r2SCAN run on HgAl2Se4 (Fd-3m) finished: bulk elastic modulus = 71 GPa [lab value: HgAl2Se4 (defect chalcopyrite, I-4): bulk modulus 66 GPa]
r2SCAN run on Ca₂Ga₃Ge (Cm, no. 8) finished: ρλ figure of merit along the worst transport axis = 27.5 ×10⁻¹⁶ Ω m²